| crystal | case | method | remark | result |
|---|---|---|---|---|
| amorphous Ga-Zn mixed oxide with a molar Ga-to-Zn ratio of 1:5 | Zn atom (neighbours O at 1.89, 1.93, 1.94 and 2.02 Å; nearest metal Ga at 2.95 Å; 3.18 Å from the defect) at an O vacancy (charge +1; the missing O was bonded to 2 Ga and 1 Zn; nearest metals Ga at 1.4 Å, Ga at 1.7 Å, Zn at 2.6 Å, Zn at 3.1 Å and Zn at 3.2 Å) | HSE06 on r2SCAN geometries | a learned potential made the glass; the structure isn't a minimum in HSE06; this form is never the stable one in HSE06 | local s spin magnetization inside the PAW sphere -0.001 electrons; p-orbital spin population in the atom's PAW sphere -0.001 electrons; d spin density integrated over the atom's PAW sphere 0.000 electrons |
| glassy Ga2O3 | Ga atom (neighbours O at 1.81, 1.84, 1.85 and 1.87 Å; nearest metal Ga at 2.76 Å; 4.87 Å from the defect) at an O vacancy (charge +1; the missing O was bonded to 2 Ga; nearest metals Ga at 1.9 Å, Ga at 2.9 Å, Ga at 3.1 Å, Ga at 3.4 Å and Ga at 3.5 Å) | HSE06 on r2SCAN geometries | a learned potential made the glass; this form is never the stable one in HSE06 | local s spin magnetization inside the PAW sphere 0.001 electrons; p-orbital spin population in the atom's PAW sphere 0.001 electrons; d spin density integrated over the atom's PAW sphere 0.001 electrons |
| amorphous InGaZnO4 cooled from the melt at 3 K/ps | O atom (neighbours Ga at 1.97 Å (which has 5 O), In at 2.14 Å (4 O), In at 2.24 Å (6 O), In at 2.42 Å (5 O); 4.18 Å from the defect) at an O vacancy holding one H (charge 0; as H on metal; the missing O was bonded to 2 In, 1 Ga and 1 Zn; nearest metals In at 1.6 Å, Ga at 2.3 Å, Zn at 2.3 Å, In at 2.4 Å and Ga at 3.4 Å) | LAK on r2SCAN geometries | a learned potential made the glass; it may ionize in a larger cell; this form is never the stable one in HSE06 | local s spin magnetization inside the PAW sphere 0.004 electrons; p-orbital spin population in the atom's PAW sphere 0.045 electrons |
| amorphous In-Ga-Zn oxide (In:Ga:Zn = 1:3:2) | H atom (neighbours Ga at 1.64 Å (which has 4 O), Zn at 2.02 Å (3 O); nearest O at 2.68 and 2.77 Å) at an O vacancy holding one H (charge 0; as H on metal; the missing O was bonded to 2 Ga and 1 Zn; nearest metals Ga at 1.7 Å, Zn at 2.0 Å, Ga at 2.8 Å, Ga at 3.3 Å and Ga at 3.3 Å) | r2SCAN meta-GGA | a learned potential made the glass; it may ionize in a larger cell; this form is never the stable one in HSE06 | local s spin magnetization inside the PAW sphere 0.002 electrons |
| amorphous InGaZnO_x (In/Ga/Zn molar ratio 2/1/2) | O atom (neighbours Ga at 1.88 Å (which has 3 O), In at 2.17 Å (5 O), In at 2.18 Å (6 O), Zn at 2.44 Å (6 O); 3.19 Å from the defect) at an O vacancy holding one H (charge 0; as H on metal; the missing O was bonded to 3 In and 1 Ga; nearest metals Ga at 1.8 Å, In at 2.4 Å, In at 2.5 Å, In at 2.6 Å and Ga at 3.4 Å) | HSE06 on r2SCAN geometries | a learned potential made the glass; it may ionize in a larger cell; this form is never the stable one in HSE06 | local s spin magnetization inside the PAW sphere 0.006 electrons; p-orbital spin population in the atom's PAW sphere 0.052 electrons |
| amorphous InGaZnO_x (In/Ga/Zn molar ratio 2/1/1) | In atom (neighbours O at 2.11, 2.15, 2.16, 2.18, 2.23 and 2.33 Å; nearest metal In at 3.07 Å; 3.88 Å from the defect) at an O vacancy (charge +1; the missing O was bonded to 2 In and 2 Zn; nearest metals In at 2.1 Å, Zn at 2.2 Å, In at 2.3 Å, Zn at 2.5 Å and Zn at 3.5 Å) | LAK on r2SCAN geometries | a learned potential made the glass; it may ionize in a larger cell; this form is never the stable one in HSE06 | local s spin magnetization inside the PAW sphere 0.002 electrons; p-orbital spin population in the atom's PAW sphere -0.001 electrons; d spin density integrated over the atom's PAW sphere 0.000 electrons |
| amorphous In-Zn mixed oxide with a molar In-to-Zn ratio of 1:3 | In atom (neighbours O at 2.09, 2.10, 2.16, 2.17 and 2.18 Å; H at 2.03 Å; nearest metal Zn at 2.99 Å; 2.03 Å from the defect) at an O vacancy holding two H (charge +1; as two H on metals; the missing O was bonded to 2 In and 2 Zn; nearest metals Zn at 1.8 Å, Zn at 2.4 Å, In at 2.5 Å, In at 2.6 Å and Zn at 2.7 Å) | r2SCAN meta-GGA | a learned potential made the glass; the structure isn't a minimum in HSE06; this form is never the stable one in HSE06 | local s spin magnetization inside the PAW sphere -0.003 electrons; p-orbital spin population in the atom's PAW sphere 0.008 electrons; d spin density integrated over the atom's PAW sphere 0.017 electrons |
| amorphous InGaZnO_x (In/Ga/Zn molar ratio 1/1/2) | O atom (neighbours Zn at 2.06 Å (which has 5 O), In at 2.11 Å (4 O), In at 2.14 Å (5 O), Ga at 2.20 Å (5 O); 2.65 Å from the defect) at an O vacancy (charge +1; the missing O was bonded to 1 In, 1 Ga and 2 Zn; nearest metals Zn at 1.8 Å, In at 2.0 Å, Zn at 2.3 Å, Ga at 2.5 Å and Zn at 3.2 Å) | r2SCAN meta-GGA | a learned potential made the glass; it may ionize in a larger cell; this form is never the stable one in HSE06 | local s spin magnetization inside the PAW sphere 0.009 electrons; p-orbital spin population in the atom's PAW sphere 0.067 electrons |
| amorphous Ga-Zn mixed oxide with a molar Ga-to-Zn ratio of 2:1 | Ga atom (neighbours O at 1.76, 1.88 and 1.89 Å; nearest metal Ga at 2.88 Å; 1.39 Å from the defect) with the most spin in its sphere at an O vacancy (charge +1; the missing O was bonded to 2 Ga and 1 Zn; nearest metals Ga at 1.4 Å, Ga at 1.8 Å, Zn at 2.6 Å, Ga at 3.5 Å and Zn at 3.6 Å) | LAK on r2SCAN geometries | a learned potential made the glass; this form is never the stable one in HSE06 | local s spin magnetization inside the PAW sphere 0.051 electrons; p-orbital spin population in the atom's PAW sphere 0.077 electrons; d spin density integrated over the atom's PAW sphere 0.014 electrons |
| amorphous Ga-Zn mixed oxide with a molar Ga-to-Zn ratio of 1:2 | O atom (neighbours Zn at 1.90 Å (which has 3 O), Zn at 1.97 Å (4 O), Zn at 2.01 Å (4 O), Zn at 2.04 Å (3 O); 2.48 Å from the defect) at an O vacancy (charge +1; the missing O was bonded to 4 Zn; nearest metals Zn at 1.7 Å, Zn at 1.7 Å, Zn at 2.2 Å, Zn at 3.2 Å and Zn at 3.3 Å) | r2SCAN meta-GGA | a learned potential made the glass; the structure isn't a minimum in HSE06; this form is never the stable one in HSE06 | local s spin magnetization inside the PAW sphere 0.004 electrons; p-orbital spin population in the atom's PAW sphere 0.052 electrons |
| amorphous Ga-Zn mixed oxide with a molar Ga-to-Zn ratio of 5:1 | H atom (neighbours Ga at 1.55 Å (which has 3 O), Ga at 2.18 Å (3 O); nearest O at 2.46 and 2.74 Å) at an O vacancy holding one H (charge 0; as H on metal; the missing O was bonded to 3 Ga; nearest metals Ga at 1.7 Å, Ga at 1.8 Å, Ga at 2.0 Å, Ga at 3.2 Å and Ga at 3.5 Å) | LAK on r2SCAN geometries | a learned potential made the glass; this form is never the stable one in HSE06 | local s spin magnetization inside the PAW sphere 0.028 electrons |
| amorphous InGaZnO_x (In/Ga/Zn molar ratio 1/2/1) | O atom (neighbours Ga at 1.94 Å (which has 5 O), Ga at 1.97 Å (3 O), Zn at 1.99 Å (4 O), Zn at 2.15 Å (5 O); 2.97 Å from the defect) at an O vacancy (charge +1; the missing O was bonded to 1 In and 2 Ga; nearest metals Ga at 1.7 Å, In at 2.0 Å, Ga at 2.4 Å, Zn at 2.7 Å and Ga at 3.6 Å) | LAK on r2SCAN geometries | a learned potential made the glass; this form is never the stable one in HSE06 | local s spin magnetization inside the PAW sphere 0.004 electrons; p-orbital spin population in the atom's PAW sphere 0.051 electrons |